Simulation summary

CdBaSeTe in R3m by PET-MAD-S 1.6 (machine-learned potential) -> minimum optical phonon frequency ω_min at the Γ point (imaginary modes negative) 52.33 cm^-1
TiSiC2 in P6_3mc, cell parameters taken from HfSiC2 by DFT (PBEsol) -> minimum optical phonon frequency ω_min at the Γ point (imaginary modes negative) 94.08 cm^-1
MnSrSeO6 in P312 by DFT (PBEsol) -> minimum optical phonon frequency ω_min at the Γ point (imaginary modes negative) 127.7 cm^-1
InAlS2Se in Cmc21 by rev-vdW-DF2 -> minimum optical phonon frequency ω_min at the Γ point (imaginary modes negative) 40.61 cm^-1
ordered Sc0.5In0.5BN2 in P4/mmm by PET-MAD-S 1.6 (machine-learned potential) -> minimum optical phonon frequency ω_min at the Γ point (imaginary modes negative) -716.5 cm^-1
PdTiNi2Ge2 in P-6m2 by PET-OMat-S (machine-learned potential) -> minimum optical phonon frequency ω_min at the Γ point (imaginary modes negative) -99.45 cm^-1
C34H20F4O2 in P-1, under an applied pressure of 3 GPa by HSE06+D3(BJ) -> minimum optical phonon frequency ω_min at the Γ point (imaginary modes negative) 66.82 cm^-1
HfZrSi2 in P4/mmm by DFT (r2SCAN) -> minimum optical phonon frequency ω_min at the Γ point (imaginary modes negative) 99.40 cm^-1
TiInCu2LiSe4 in P-42m by PET-OMat-S (machine-learned potential) -> minimum optical phonon frequency ω_min at the Γ point (imaginary modes negative) 58.49 cm^-1
Ti2PtCoSi4 in Pm by MACE-MPA-0 (machine-learned potential) (remark: doubtful: it relaxed to a cell whose proportions differ from the given one's by over 8%) -> minimum optical phonon frequency ω_min at the Γ point (imaginary modes negative) 91.07 cm^-1
IrCuCs2Cl6 in Fm-3m by SevenNet-l3i5 (machine-learned potential) -> minimum optical phonon frequency ω_min at the Γ point (imaginary modes negative) -55.39 cm^-1
Cr6WSi in Pm-3 by HSEsol -> minimum optical phonon frequency ω_min at the Γ point (imaginary modes negative) 154.3 cm^-1
ordered GeS0.5Se1.5 in Cm by rVV10 -> minimum optical phonon frequency ω_min at the Γ point (imaginary modes negative) 59.49 cm^-1
SnAl5Ni6 in Cmmm by MACE-MPA-0 (machine-learned potential) -> minimum optical phonon frequency ω_min at the Γ point (imaginary modes negative) 75.10 cm^-1
NbS2, 2D sheet, +2% in-plane uniaxial strain perpendicular to the shortest lattice vector by GFN1-xTB (tight binding) -> minimum optical phonon frequency ω_min at the Γ point (imaginary modes negative) 105.7 cm^-1
MgTi3Ru4 in R-3m by SevenNet-0 (machine-learned potential) -> minimum optical phonon frequency ω_min at the Γ point (imaginary modes negative) 85.57 cm^-1